DFT-HSE06 run on Ag2ZnSiS2Se2 (C2, no. 5) finished: E_f = -0.53 eV/atom
WC run on PdCu3 (R-3m, no. 166) finished: average DOS within approximately ±0.4 eV of the Fermi level = 0.386 states/eV per atom
DFT-HSE06 run on MgScCuZn (F-43m, no. 216) finished: E_f = -0.26 eV/atom
DFT-HSE06 run on In4Ga2Sb3As3 (P3m1, no. 156) (remark: doubtful: it includes the strain energy of another functional's geometry) finished: E_f = -0.26 eV/atom
DFT-HSE06 run on CoMo3 (Immm), -0.5% uniaxial strain along [001] finished: average DOS within approximately ±0.2 eV of the Fermi level = 0.527 states/eV per atom, spin polarization P close to the Fermi level = 1.83 %, highest spin moment of any atom = 2.113 μ_B
DFT-r2SCAN run on InGa5Sb6 (R3, no. 146) finished: a-axis lattice constant = 7.569 angstrom, unit-cell parameter c = 21.63 angstrom, mass per unit volume = 5.543 g/cm3, mean NN distance = 2.667 angstrom, minimum first-shell distance around In = 2.801 angstrom, maximum first-shell In–neighbour separation r_max = 2.805 angstrom
PET-OMAD-S (machine-learned potential) run on Ca3Se2Te (P-3m1, no. 164), under 2 GPa (remark: without LO-TO splitting) finished: ω_max(Γ) = 257 cm⁻¹
DFT-r2SCAN run on IrCo2Al3 (P4/mmm, no. 123) finished: atomic volume = 12.1 Å³ per atom
DFT-HSE06 run on AuAgCl6 (R-3), -0.5% biaxial strain in the (0001) plane (remark: without LO-TO splitting) finished: ω_max(Γ) = 329 cm⁻¹
DFT-PBEsol run on Mg3N2 (R-3c, no. 167), under 8 GPa finished: atomic volume = 11.3 Å³ per atom
vdW-DF2 run on ZnP2Te (R3m, no. 160) (remark: doubtful: it relaxed to a cell whose proportions differ from the given one's by over 8%) finished: atomic volume = 26.5 Å³ per atom
DFT-r2SCAN run on AlSbO4 (Cmcm, no. 63) finished: theoretical lowest direct band-gap energy E_dir = 1.993 eV
DFT-HSE06 run on HgZnS2 (P3m1, no. 156) finished: lowest ω_opt(Γ) (< 0 if imaginary) = 24.59 cm⁻¹
TASK run on Sc2Si4O11 (P-1, no. 2) (remark: doubtful) finished: electron effective mass = 2.69 m_e
DFT (LDA) run on Cs2KMoBrF5 (I4mm, no. 107), -1.5% (001) biaxial strain finished: highest spin moment of any atom = 2.514 μ_B
DFT-PBEsol run on MgZn2CdS3Se (Cm, no. 8) finished: low-frequency dielectric constant = 9.0
HLE17 run on MgMn3SeSTe2 (Pm) (remark: not the ground state) finished: reciprocal of the direction-averaged inverse hole effective mass = 0.445 m_e, highest spin moment of any atom = 4.535 μ_B
TM run on Nb5Mo (Cmmm, no. 65), -2.4% uniaxial strain parallel to [010] finished: average DOS within approximately ±0.2 eV of the Fermi level = 1.242 states/eV per atom
PET-OMat-S (machine-learned potential) run on HfTi2V6Mn3 (Immm), -1.2% biaxial strain in the (001) plane finished: lowest ω_opt(Γ) (< 0 if imaginary) = 124.8 cm⁻¹
DFT-r2SCAN run on CaZnSn (P63/mmc, no. 194), at the lattice parameters of BaZnSn finished: average DOS within approximately ±0.2 eV of the Fermi level = 0.293 states/eV per atom, direction-averaged Drude plasma frequency = 1.828 eV, intraband plasma frequency ωp (E ∥ ab) = 2.057 eV, c-axis Drude plasma frequency = 1.250 eV, ρ0λ averaged over transport directions = 64.18 10⁻¹⁶ Ω m², ρλ figure of merit for basal-plane transport = 55.86 10⁻¹⁶ Ω m²
DFT-HSE06 run on NaBiSe2 (R3m) finished: electron effective mass = 0.19 m_e
r²SCAN+SOC run on Mo3AlGa2Sb3 (Fmm2, no. 42), -2.4% (100) biaxial strain finished: atomic volume = 16.5 Å³ per atom
HISS run on CaBiAlO4 (C2/m, no. 12) finished: theoretical energy gap = 5.63 eV
HSEsol run on YPt3P (P4mm, no. 99) finished: bulk modulus B0 = 198 GPa
DFT-r2SCAN run on fluorite-type PtSn2 (Fm-3m, no. 225) (remark: without LO-TO splitting) finished: ω_max(Γ) = 143 cm⁻¹
DFT-r2SCAN run on In5PAs2Sb2 (C2/m) finished: E_f = -0.09 eV/atom
DFT-PBEsol run on Ru2CoAl3 (P4/mmm, no. 123) finished: C33 = 340.2 GPa, C44 = 131.7 GPa, VRH Poisson's ratio = 0.269, longitudinal wave velocity of the polycrystalline aggregate = 6.928 km/s, transverse acoustic velocity vT in polycrystalline form = 3.896 km/s, θD from elastic constants = 554.5 K
TM run on ZnAl2B6 (P6/mmm, no. 191), at the lattice parameters of MgAl2B6 finished: average DOS within approximately ±0.2 eV of the Fermi level = 0.102 states/eV per atom
DFT-PBEsol run on TaAuNi2 (I4/mmm, no. 139), at the lattice parameters of TaRhNi2 finished: magnetic moment per atom = 0.00 μB per atom
DFT-r2SCAN run on HgZnSSe (R3m), -1.5% biaxial strain in the (0001) plane finished: εzz (z normal to the (0001) plane) = 1.146 %
DFT-r2SCAN run on NiCu3In2 (P-3m1, no. 164), +2.4% (10-10) biaxial strain finished: atomic volume = 14.6 Å³ per atom
r²SCAN+D3(BJ) run on HfS3 (P21/m), -4.5% uniaxial strain along [010] finished: atomic volume = 19.7 Å³ per atom